First-principles data

RbLi2Br2Cl (space group Cmcm) was studied in r²SCAN+rVV10, where its energy above hull equals 40 meV/atom, its cohesive energy equals 3.30 eV/atom and its density equals 3.03 g/cm³.
Nd2O3 (space group Ia-3, #206) was studied in r²SCAN, where its electron density of states mass equals 0.55 m_e, its effective density of conduction states at 300 K equals 1e+19 per cm³, its distance to the next conduction band equals 0.44 eV, its hole mass equals 6.6 m_e, its hole density of states mass equals 15 m_e and its effective density of valence states at 300 K equals 1.5e+21 per cm³.
Ti4TaIn (space group C2/m, #12) was studied in r²SCAN+SOC, where its magnetic anisotropy constant equals 0.45 MJ/m³ and its magnetic anisotropy energy equals 0.075 meV per magnetic atom.
Within r²SCAN, Ti12Sn3Bi (space group Pmmm, #47) is found to have a net spin moment (with spin-orbit coupling) of 13.48 μB per formula unit.
Within r²SCAN, BaCaPd2 (space group R-3m, #166) is found to have a states at the Fermi level of 0.23 per eV per atom.
Ta2WS6 (space group C2/m, #12) was studied in r²SCAN+rVV10, where its unscreened plasma energy of free electrons equals 1.84 eV, its least unscreened plasma energy over polarisations equals 0.98 eV, its lowest plasmon equals 21.94 eV, its sunlight absorbed by an opaque piece equals 63 %, its daylight through a 10 nm film equals 30 % and its width of hyperbolic range equals 0.31 eV.
Within r²SCAN, AgBiS2 (space group R-3m, #166) is found to have a bulk modulus of 68 GPa.
VAsTe4 (space group C2/m, #12) was studied in r²SCAN+rVV10, where its sizes of spin moments (with spin-orbit coupling, V) equals 1.68 μB, its sizes of spin moments (with spin-orbit coupling, Te) equals 0.12 μB and its net spin moment (with spin-orbit coupling) equals 1.21 μB per formula unit.
Within r²SCAN+rVV10, Sr11InSb9 (space group Iba2, #45) is found to have a band centre from the valence band top (filled shells, Sb 5p) of -1.54 eV.
YSnTe3 (space group C2/m) was studied in r²SCAN+rVV10, where its colour CIELAB (L*) equals 74, its colour CIELAB (a*) equals -2, its colour CIELAB (b*) equals 0.00 and its colour CIELAB (C*) equals 2.
Ba8Mn8O23 (space group Amm2) was studied in r²SCAN+U, where its mean Bader basin volume (Ba) equals 22.7 Å³, its mean Bader basin volume (Mn) equals 7.3 Å³ and its mean Bader basin volume (O) equals 12.8 Å³.
Ca2MgAg3Zn4 (space group P-4m2) was studied in r²SCAN, where its volume equals 20.4 Å³/atom.
Within r²SCAN, BaMgGaAl2 (space group Imm2, #44) is found to have a volume of 24.5 Å³/atom.
Within r²SCAN, Rh4IrPt3 (space group C2/m, #12) is found to have a states at the Fermi level of 1.37 per eV per atom.
Within r²SCAN, La3ZrP5 (space group P63/mcm, #193) is found to have a resistivity times mean free path along worst axis of 62.9 ×10⁻¹⁶ Ω m².
Within r²SCAN, Zr13Bi3 (space group Amm2, #38) is found to have a nearest neighbours (Zr–Bi) of 3.05 Å and a nearest neighbours (Zr–Zr) of 3.08 Å.